Simulation summary

Task: estimate the r2SCAN+rVV10 result for Pca2₁ Hf0.5Zr0.5O2 with 6.25% Y on cation sites, compensated by vacancies on 1.56% of O sites (epitaxial constraint: polar phase (111), biaxial strain -1%, orientation of lowest energy for this phase, 1 SQS, Hf15Zr15Y2O63) (remark: not checked against measurements).
Answer: shortest edge length of the pseudo-cubic unit cell 5.049 Å, intermediate pseudocubic lattice parameter 5.074 Å and longest pseudocubic lattice parameter 5.234 Å

Q: What does r2SCAN+rVV10 give for non-polar orthorhombic HfO2 (space group Pbcn) co-doped with 6.25 cat.% Al and 6.25 cat.% Ta (fully relaxed Hf28Al2Ta2O64 supercell, one special quasi-random structure) (remark: not checked against measurements)?
A: The shortest edge length of the pseudo-cubic unit cell is 4.866 Å, the intermediate pseudocubic lattice parameter is 5.160 Å and the longest pseudocubic lattice parameter is 5.670 Å.

Task: estimate the PBEsol result for tetragonal (P42/nmc) HfO2 doped with Mo on 12.5% of the cation sites and charge-compensating vacancies on 6.25% of the cation sites (fully relaxed Hf26Mo4O64 supercell, one special quasi-random structure) (remark: not checked against measurements; the tetragonal cell is distorted, and is tetragonal only on average).
Answer: shortest edge length of the pseudo-cubic unit cell 5.035 Å, intermediate pseudocubic lattice parameter 5.056 Å and longest pseudocubic lattice parameter 5.219 Å

Q: What does PBEsol give for polar orthorhombic (Pca21) HfO2 with Al on 6.25% of the cation sites and compensating vacancies on 1.56% of the O sites (clamped to the polar phase's (001) plane at +1% biaxial strain, in its own lowest orientation, one quasi-random Hf30Al2O63 cell) (remark: not checked against measurements)?
A: The shortest edge length of the pseudo-cubic unit cell is 4.976 Å, the intermediate pseudocubic lattice parameter is 5.048 Å and the longest pseudocubic lattice parameter is 5.271 Å.

Q: What does LDA give for polar orthorhombic (Pca21) HfO2 with Si on 6.25% of the cation sites (clamped to the polar phase's (111) plane at +1% biaxial strain, in its own lowest orientation, one quasi-random Hf30Si2O64 cell) (remark: not checked against measurements)?
A: The shortest edge length of the pseudo-cubic unit cell is 4.956 Å, the intermediate pseudocubic lattice parameter is 4.974 Å and the longest pseudocubic lattice parameter is 5.239 Å.

Q: What does r2SCAN+rVV10 give for P21/c HfO2 with 3.12% of the cations replaced by Sr, charge-balanced by O vacancies at 1.56% site concentration (epitaxial constraint: polar phase (111), biaxial strain -2%, orientation of lowest energy for this phase, 1 SQS, Hf31SrO63) (remark: not checked against measurements; the monoclinic phase is strongly distorted)?
A: The shortest edge length of the pseudo-cubic unit cell is 5.037 Å, the intermediate pseudocubic lattice parameter is 5.135 Å and the longest pseudocubic lattice parameter is 5.340 Å.

Q: What does r2SCAN give for La/Ta-codoped ZrO2 in the antipolar Pbca phase, 12.5 cation% La and 12.5 cation% Ta (fully relaxed Zr24La4Ta4O64 supercell, one special quasi-random structure) (remark: not checked against measurements)?
A: The shortest edge length of the pseudo-cubic unit cell is 5.111 Å, the intermediate pseudocubic lattice parameter is 5.162 Å and the longest pseudocubic lattice parameter is 5.304 Å.

Q: What does r2SCAN give for monoclinic (P21/c) HfO2 with Al on 6.25% of the cation sites, Ce on 3.12% of the cation sites and compensating vacancies on 1.56% of the O sites (stress-free, one quasi-random Hf29Al2CeO63 cell) (remark: not checked against measurements)?
A: The shortest edge length of the pseudo-cubic unit cell is 5.115 Å, the intermediate pseudocubic lattice parameter is 5.161 Å and the longest pseudocubic lattice parameter is 5.282 Å.

Q: What does r2SCAN give for monoclinic (P21/c) Hf0.5Zr0.5O2 with In on 12.5% of the cation sites and Nb on 12.5% of the cation sites (stress-free, one quasi-random Hf12Zr12In4Nb4O64 cell) (remark: not checked against measurements)?
A: The shortest edge length of the pseudo-cubic unit cell is 5.126 Å, the intermediate pseudocubic lattice parameter is 5.187 Å and the longest pseudocubic lattice parameter is 5.319 Å.

Q: What does r2SCAN give for tetragonal (P42/nmc) ZrO2 with Mo on 6.25% of the cation sites and compensating vacancies on 3.12% of the cation sites (stress-free, one quasi-random Zr29Mo2O64 cell) (remark: not checked against measurements)?
A: The shortest edge length of the pseudo-cubic unit cell is 5.092 Å, the intermediate pseudocubic lattice parameter is 5.110 Å and the longest pseudocubic lattice parameter is 5.240 Å.

Q: What does LDA give for antipolar orthorhombic (Pbca) HfO2 with Zr on 75% of the cation sites, with the dopants filling adjacent cation planes in turn, normal to the polar phase's c axis (relaxed lattice, Zr24Hf8O64 simulation cell)?
A: The shortest edge length of the pseudo-cubic unit cell is 4.977 Å, the intermediate pseudocubic lattice parameter is 5.023 Å and the longest pseudocubic lattice parameter is 5.202 Å.

Task: estimate the LDA result for antipolar orthorhombic ZrO2 (Pbca) with 6.25 cat.% Al, 6.25 cat.% Gd and charge-compensating oxygen vacancies (3.12% of O sites) (fully relaxed Zr28Al2Gd2O62 supercell, one special quasi-random structure) (remark: not checked against measurements).
Answer: shortest edge length of the pseudo-cubic unit cell 5.018 Å, intermediate pseudocubic lattice parameter 5.039 Å and longest pseudocubic lattice parameter 5.164 Å

Q: What does PBEsol give for Hf0.5Zr0.5O2 (Pca2₁) doped with Ti at 6.25% of the cation sublattice (epitaxial constraint: polar phase (001), biaxial strain +3%, orientation of lowest energy for this phase, 1 SQS, Hf15Zr15Ti2O64) (remark: not checked against measurements)?
A: The shortest edge length of the pseudo-cubic unit cell is 4.938 Å, the intermediate pseudocubic lattice parameter is 5.164 Å and the longest pseudocubic lattice parameter is 5.391 Å.

Task: estimate the r2SCAN+rVV10 result for monoclinic (P21/c) HfO2 with Yb on 6.25% of the cation sites and compensating vacancies on 1.56% of the O sites (stress-free, one quasi-random Hf30Yb2O63 cell) (remark: not checked against measurements).
Answer: shortest edge length of the pseudo-cubic unit cell 5.109 Å, intermediate pseudocubic lattice parameter 5.194 Å and longest pseudocubic lattice parameter 5.273 Å

Task: estimate the r2SCAN+rVV10 result for monoclinic (P21/c) ZrO2 with N on 3.12% of the anion sites and compensating vacancies on 1.56% of the O sites (stress-free, Zr32O61N2 cell) (remark: not checked against measurements).
Answer: shortest edge length of the pseudo-cubic unit cell 5.145 Å, intermediate pseudocubic lattice parameter 5.221 Å and longest pseudocubic lattice parameter 5.308 Å

Task: estimate the PBEsol result for HfO2 + 3.12 at.% Ca (cation basis), orthorhombic Pbca, antipolar, with 1.56% of O sites empty to balance the dopant charge (epitaxial constraint: polar phase (111), biaxial strain -1%, orientation of lowest energy for this phase, 1 SQS, Hf31CaO63) (remark: not checked against measurements).
Answer: shortest edge length of the pseudo-cubic unit cell 4.986 Å, intermediate pseudocubic lattice parameter 5.049 Å and longest pseudocubic lattice parameter 5.210 Å

Task: estimate the PBEsol result for non-polar orthorhombic (Pbcn) HfO2 with Mg on 3.12% of the cation sites and compensating vacancies on 1.56% of the O sites (clamped to the polar phase's (001) plane at -3% biaxial strain, in its own lowest orientation, one quasi-random Hf31MgO63 cell) (remark: not checked against measurements).
Answer: shortest edge length of the pseudo-cubic unit cell 4.865 Å, intermediate pseudocubic lattice parameter 5.064 Å and longest pseudocubic lattice parameter 5.793 Å

Task: estimate the r2SCAN result for tetragonal (P42/nmc) Hf0.5Zr0.5O2 with Ge on 6.25% of the cation sites (clamped to the polar phase's (111) plane at -3% biaxial strain, in its own lowest orientation, one quasi-random Hf15Zr15Ge2O64 cell) (remark: not checked against measurements; the tetragonal cell is distorted, and is tetragonal only on average).
Answer: shortest edge length of the pseudo-cubic unit cell 5.058 Å, intermediate pseudocubic lattice parameter 5.066 Å and longest pseudocubic lattice parameter 5.300 Å

Task: estimate the LDA result for tetragonal (P42/nmc) Hf0.5Zr0.5O2 with La on 6.25% of the cation sites, Ti on 3.12% of the cation sites and compensating vacancies on 1.56% of the O sites (stress-free, one quasi-random Zr15Hf14La2TiO63 cell) (remark: not checked against measurements).
Answer: shortest edge length of the pseudo-cubic unit cell 5.054 Å, intermediate pseudocubic lattice parameter 5.073 Å and longest pseudocubic lattice parameter 5.118 Å

Q: What does r2SCAN give for Pbcn-phase ZrO2:Mo (Mo on 12.5% of cation sites) with compensating cation vacancies on 6.25% of cation sites (fully relaxed Zr26Mo4O64 supercell, one special quasi-random structure) (remark: not checked against measurements)?
A: The shortest edge length of the pseudo-cubic unit cell is 5.027 Å, the intermediate pseudocubic lattice parameter is 5.118 Å and the longest pseudocubic lattice parameter is 5.464 Å.

Q: What does PBEsol give for oxygen-deficient tetragonal Hf0.5Zr0.5O2 (P42/nmc), 1.56% of O sites vacant with no charge compensation (epitaxial constraint: polar phase (001), biaxial strain 0%, orientation of lowest energy for this phase, 1 SQS, Hf16Zr16O63) (remark: not checked against measurements)?
A: The shortest edge length of the pseudo-cubic unit cell is 5.034 Å, the intermediate pseudocubic lattice parameter is 5.050 Å and the longest pseudocubic lattice parameter is 5.241 Å.

Q: What does PBEsol give for ZrO2 + 6.25 at.% Y (cation basis), orthorhombic Pbca, antipolar, with 1.56% of O sites empty to balance the dopant charge (epitaxial constraint: polar phase (001), biaxial strain 0%, orientation of lowest energy for this phase, 1 SQS, Zr30Y2O63) (remark: not checked against measurements)?
A: The shortest edge length of the pseudo-cubic unit cell is 5.048 Å, the intermediate pseudocubic lattice parameter is 5.066 Å and the longest pseudocubic lattice parameter is 5.265 Å.

Task: estimate the PBEsol result for (In, Ta) co-doped monoclinic HfO2 (P21/c) with 12.5% In and 12.5% Ta on the cation sites (fully relaxed Hf24In4Ta4O64 supercell, one special quasi-random structure) (remark: not checked against measurements).
Answer: shortest edge length of the pseudo-cubic unit cell 5.095 Å, intermediate pseudocubic lattice parameter 5.170 Å and longest pseudocubic lattice parameter 5.272 Å

Q: What does HSE06 give for P21/c Hf0.5Zr0.5O2 co-doped with 6.25% Al and 6.25% Gd on the cation sublattice, charge-compensated by vacancies on 3.12% of O sites (fully relaxed Hf14Zr14Al2Gd2O62 supercell, one special quasi-random structure) (remark: not checked against measurements; a more distorted form of the stress-free monoclinic phase is lower)?
A: The shortest edge length of the pseudo-cubic unit cell is 5.168 Å, the intermediate pseudocubic lattice parameter is 5.177 Å and the longest pseudocubic lattice parameter is 5.315 Å.

Task: estimate the LDA result for antipolar orthorhombic (Pbca) HfO2 doped with 6.25 cat.% Ce (epitaxial constraint: polar phase (111), biaxial strain -3%, orientation of lowest energy for this phase, 1 SQS, Hf30Ce2O64) (remark: not checked against measurements).
Answer: shortest edge length of the pseudo-cubic unit cell 4.936 Å, intermediate pseudocubic lattice parameter 4.974 Å and longest pseudocubic lattice parameter 5.133 Å

Q: What does LDA give for monoclinic (P21/c) Hf0.25Zr0.75O2 with Ge on 6.25% of the cation sites (stress-free, one quasi-random Zr23Hf7Ge2O64 cell) (remark: not checked against measurements)?
A: The shortest edge length of the pseudo-cubic unit cell is 5.065 Å, the intermediate pseudocubic lattice parameter is 5.120 Å and the longest pseudocubic lattice parameter is 5.265 Å.

Q: What does HSE06 give for monoclinic (P21/c) ZrO2 with La on 3.12% of the cation sites, Y on 3.12% of the cation sites and compensating vacancies on 1.56% of the O sites (stress-free, one quasi-random Zr30LaYO63 cell) (remark: not checked against measurements)?
A: The shortest edge length of the pseudo-cubic unit cell is 5.172 Å, the intermediate pseudocubic lattice parameter is 5.222 Å and the longest pseudocubic lattice parameter is 5.343 Å.

Task: estimate the r2SCAN result for P21/c HfO2 with 12.5% of the cations replaced by Al, charge-balanced by O vacancies at 3.12% site concentration (epitaxial constraint: polar phase (001), biaxial strain 0%, orientation of lowest energy for this phase, 1 SQS, Hf28Al4O62) (remark: not checked against measurements).
Answer: shortest edge length of the pseudo-cubic unit cell 4.982 Å, intermediate pseudocubic lattice parameter 5.195 Å and longest pseudocubic lattice parameter 5.278 Å

Q: What does r2SCAN give for Hf0.5Zr0.5O2 + 6.25 at.% Gd (cation basis), orthorhombic Pbca, antipolar, with 1.56% of O sites empty to balance the dopant charge (epitaxial constraint: polar phase (111), biaxial strain -2%, orientation of lowest energy for this phase, 1 SQS, Hf15Zr15Gd2O63) (remark: not checked against measurements)?
A: The shortest edge length of the pseudo-cubic unit cell is 5.011 Å, the intermediate pseudocubic lattice parameter is 5.076 Å and the longest pseudocubic lattice parameter is 5.232 Å.

Q: What does PBEsol give for La-doped tetragonal (P42/nmc) ZrO2 with La on 12.5% of cation sites and compensating vacancies on 3.12% of O sites (epitaxial constraint: polar phase (001), biaxial strain +2%, orientation of lowest energy for this phase, 1 SQS, Zr28La4O62) (remark: not checked against measurements; the tetragonal cell is distorted, and is tetragonal only on average)?
A: The shortest edge length of the pseudo-cubic unit cell is 5.091 Å, the intermediate pseudocubic lattice parameter is 5.230 Å and the longest pseudocubic lattice parameter is 5.362 Å.

Q: What does r2SCAN+rVV10 give for HfO2 + 18.8 at.% Yb (cation basis), orthorhombic Pbca, antipolar, with 4.69% of O sites empty to balance the dopant charge (fully relaxed Hf26Yb6O61 supercell, one special quasi-random structure) (remark: not checked against measurements; the antipolar phase is strongly distorted)?
A: The shortest edge length of the pseudo-cubic unit cell is 5.064 Å, the intermediate pseudocubic lattice parameter is 5.109 Å and the longest pseudocubic lattice parameter is 5.194 Å.

Task: estimate the LDA result for ZrO2 with the monoclinic P21/c structure and 12.5% cationic substitution by Ti (epitaxial constraint: polar phase (111), biaxial strain +2%, orientation of lowest energy for this phase, 1 SQS, Zr28Ti4O64) (remark: not checked against measurements).
Answer: shortest edge length of the pseudo-cubic unit cell 4.881 Å, intermediate pseudocubic lattice parameter 5.044 Å and longest pseudocubic lattice parameter 5.258 Å